DFT results

PBE0 predicts that a neutral gallium-site vacancy in GaAl₃P₂As₂ (space group R3m, No. 160) (32-atom cell) (remark: doubtful: the moment doesn't fit the electron count, so bands are partly filled on this k-mesh) has a computed max. energy gap near EF of 1.116 eV, a computed gap between the highest occupied and lowest unoccupied levels of 0.000 eV, a total spin magnetic moment of the cell of 1.5 μ_B and a largest single-site spin moment (m_max) of 0.320 μ_B.
DFT-PBEsol predicts that a slab cut parallel to the (0001) plane of Pt₃Au₂ (about 12 Å thick ({111} on the underlying cubic axes)) has an electronic DOS in a window of about ±0.2 eV centered on the Fermi energy of 1.119 states/eV per atom.
DFT-r2SCAN predicts that the (10-10) surface of PtAg (space group P-3m1) (9.6 Å film) has an avg. NN distance rNN of 2.735 Å, a geometric slab thickness excluding atomic radii of 8.448 Å and a shortest interatomic contact of 2.677 Å.
r2SCAN+D3(BJ) gives a neutral vanadium-site vacancy in VAl₄O₇ (space group Cmcm, No. 63) (48-atom cell) a total spin magnetic moment of the cell of 7 μ_B and a largest single-site spin moment (m_max) of 2.041 μ_B.